First-principles data

| Compound | Theory | Remark | Energy of the doublet relative to the quartet [kJ/mol] |
|---|---|---|---|
| gaseous Ir(OH)3F3 | r2SCAN-D4//ωB97X-D3(BJ) | strong spin-orbit coupling is left out | 41.4 |